First-principles data

## MgPb3Se4 (space group Pm-3m)
DFT-LDA results
volume: 26 Å³/atom